Simulation summary

r2SCAN ΔSCF on r2SCAN+rVV10 geometries predicts that an O atom (in ClCrO2; bonded to Cr; accepting an H bond from O; one of 2 alike) of the adsorbed product of the step O-H* + CrO2Cl2 → O-CrO2Cl* + HCl on α-cristobalite SiO2(101) with 4.9 single silanols per nm² (coverage 0.61 per nm²) (remark: not checked against measurements; the product may have lower forms; less sure, as electrons probably drifted into a level that the hole pulls down) has a core-level O 1s binding-energy shift (relative to O bonded to Cr in gaseous CrO2Cl2) of -0.96 eV and a final-state (screening) part of the O 1s shift (relative to O bonded to Cr in gaseous CrO2Cl2) of -0.94 eV. GGA-PBEsol predicts that a 6-atom Bi nanocluster on the hydroxylated α-Al2O3(0001) surface carrying 15.3 bridging OH per nm² (unreacted with the surface) (remark: the same calculation in r2SCAN+rVV10 missed its lab check; the flat form isn't level) has an energy of the heaped or upright form less the flat-lying form of -1.69 eV.